DFT results

[GGA-PBEsol] Hf3ZrNb2C3N3 (space group Pm): density = 10.71 g/cm³, ⟨dNN⟩ = 2.224 angstrom, lattice constant a = 5.551 angstrom, b = 3.196 angstrom, lattice parameter c = 7.780 angstrom, conventional unit-cell parameter β = 90.02 °
[GGA-PBE] RuRh (space group C2/m): density = 12.19 g/cm³, ⟨dNN⟩ = 2.659 angstrom, lattice constant a = 9.825 angstrom, b = 2.718 angstrom, lattice parameter c = 4.724 angstrom, conventional unit-cell parameter β = 118.2 °
[GGA-PBE] Ru3Os (space group Imm2): density = 14.75 g/cm³, ⟨dNN⟩ = 2.662 angstrom, lattice constant a = 2.729 angstrom, b = 8.611 angstrom, lattice parameter c = 4.728 angstrom, average bond length from Os to its 12 closest atoms = 2.698 angstrom
[GGA-PBE] Sn3SiS8 (space group C2): density = 3.097 g/cm³, ⟨dNN⟩ = 2.311 angstrom, lattice constant a = 8.474 angstrom, b = 9.494 angstrom, lattice parameter c = 8.541 angstrom, conventional unit-cell parameter β = 90.09 °
[GGA-PBE] LiSbSeS (space group Pm): density = 4.205 g/cm³, ⟨dNN⟩ = 2.560 angstrom, lattice constant a = 5.750 angstrom, b = 5.643 angstrom, lattice parameter c = 5.841 angstrom, conventional unit-cell parameter β = 92.59 °
[GGA-PBEsol] KNaTaNbO6 (space group F-43m): density = 5.742 g/cm³, ⟨dNN⟩ = 2.147 angstrom, lattice constant a = 7.935 angstrom, average bond length from K to its 12 closest atoms = 2.805 angstrom, average bond length from Na to its 12 closest atoms = 2.805 angstrom
[DFT-LDA] Fe3Ni3Au2 (space group P2/m): density = 12.59 g/cm³, ⟨dNN⟩ = 2.534 angstrom, lattice constant a = 4.389 angstrom, b = 2.682 angstrom, lattice parameter c = 8.484 angstrom, conventional unit-cell parameter β = 103.1 °
[GGA-PBE] CaHgAs (space group P-62m): density = 6.988 g/cm³, ⟨dNN⟩ = 2.997 angstrom, lattice constant a = 7.785 angstrom, lattice parameter c = 4.286 angstrom, average bond length from As to its 9 closest atoms = 3.073 angstrom